First-principles data

[MACE-MPA-0 (machine-learned potential)] Hf4N4W (#87), +2.4% (100) biaxial strain: volume = 13 Å³ per atom
[rVV10] AuF5Ga (#85) (remark: doubtful: the cell is unstable against strain in DFT): second-order elastic constant C11 = 9.20 GPa, second-order elastic constant C12 = 28.87 GPa, second-order elastic constant C13 = 9.33 GPa, second-order elastic constant C33 = 151.7 GPa, second-order elastic constant C44 = 6.11 GPa
[GGA-PBEsol] MoSi3Ti4 (#65): volume = 14 Å³ per atom
[SevenNet-0 (machine-learned potential)] O5TaW (#15): volume = 17 Å³ per atom
[PET-OMat-S (machine-learned potential)] ordered CdBe2Se1.5Te1.5 (#156): volume = 24 Å³ per atom
[HSE] InIr7 (#225) (remark: doubtful): density of states N(E) averaged over approximately E_F ± 0.2 eV = 0.688 states/eV per atom
[HISS] BGdPd3 (#221): density of states N(E) averaged over approximately E_F ± 0.2 eV = 0.488 states/eV per atom, spin polarization near E_F = -4.69 %
[r2SCAN+D3(BJ)] GeSe3Ti (#148), pressurized to 4.5 GPa: lattice parameter along the a axis = 6.249 Å, unit-cell edge length c = 18.32 Å, ρ = 5.748 g/cm3, mean NN distance = 2.399 Å, shortest Ti–neighbor distance in the first coordination shell = 2.582 Å, longest Ti–neighbour distance in the first coordination sphere = 2.587 Å